formula & symmetry & theory & remark & hole effective mass (harmonic mean over directions) [m₀] \\
\hline
CaPbCdO2Cl2 & Cm & SCAN+rVV10 & doubtful & 1.043 \\